First-principles data

Task: estimate the r2SCAN result for BaMgPtGa₂ (No. 44).
Answer: reflectance at a wavelength of 450 nm 49 %, reflectance at a wavelength of 550 nm 63 %, reflectance at a wavelength of 633 nm 65 % and reflectance at a wavelength of 650 nm 65 %

Q: What does r2SCAN give for HfPd₂Au₄ (No. 12)?
A: The reflectance at a wavelength of 450 nm is 57 %, the reflectance at a wavelength of 550 nm is 55 %, the reflectance at a wavelength of 633 nm is 59 % and the reflectance at a wavelength of 650 nm is 59 %.

Q: What does r2SCAN give for CuAuSb (No. 129)?
A: The reflectance at a wavelength of 450 nm is 67 %, the reflectance at a wavelength of 550 nm is 69 %, the reflectance at a wavelength of 633 nm is 70 % and the reflectance at a wavelength of 650 nm is 69 %.

Task: estimate the r2SCAN result for Ni5InSb (P4/mmm).
Answer: reflectance at a wavelength of 450 nm 52 %, reflectance at a wavelength of 550 nm 62 %, reflectance at a wavelength of 633 nm 67 % and reflectance at a wavelength of 650 nm 68 %

Q: What does r2SCAN give for Fe₂Ni (No. 164)?
A: The reflectance at a wavelength of 450 nm is 57 %, the reflectance at a wavelength of 550 nm is 57 %, the reflectance at a wavelength of 633 nm is 62 % and the reflectance at a wavelength of 650 nm is 63 %.

Task: estimate the r2SCAN result for Au₆Zn₅Al (No. 12).
Answer: reflectance at a wavelength of 450 nm 71 %, reflectance at a wavelength of 550 nm 69 %, reflectance at a wavelength of 633 nm 69 % and reflectance at a wavelength of 650 nm 69 %

Q: What does r2SCAN give for Ca₃Cu₄Al₄ (No. 217)?
A: The reflectance at a wavelength of 450 nm is 59 %, the reflectance at a wavelength of 550 nm is 62 %, the reflectance at a wavelength of 633 nm is 64 % and the reflectance at a wavelength of 650 nm is 65 %.

Q: What does r2SCAN+rVV10 give for Sn2Se2S (Cmc21)?
A: The reflectance at a wavelength of 450 nm is 49 %, the reflectance at a wavelength of 550 nm is 43 %, the reflectance at a wavelength of 633 nm is 36 % and the reflectance at a wavelength of 650 nm is 36 %.

Q: What does r2SCAN give for Ta2Nb3In (P4/mmm)?
A: The reflectance at a wavelength of 450 nm is 55 %, the reflectance at a wavelength of 550 nm is 57 %, the reflectance at a wavelength of 633 nm is 59 % and the reflectance at a wavelength of 650 nm is 59 %.

Task: estimate the r2SCAN result for Ba₂AgAl₄Ge₃ (No. 115).
Answer: reflectance at a wavelength of 450 nm 54 %, reflectance at a wavelength of 550 nm 56 %, reflectance at a wavelength of 633 nm 51 % and reflectance at a wavelength of 650 nm 51 %

Task: estimate the r2SCAN result for Nb4ZnGa (P4/mcc).
Answer: reflectance at a wavelength of 450 nm 55 %, reflectance at a wavelength of 550 nm 56 %, reflectance at a wavelength of 633 nm 58 % and reflectance at a wavelength of 650 nm 58 %

Task: estimate the r2SCAN result for HfCuZn₂ (No. 216).
Answer: reflectance at a wavelength of 450 nm 40 %, reflectance at a wavelength of 550 nm 48 %, reflectance at a wavelength of 633 nm 56 % and reflectance at a wavelength of 650 nm 56 %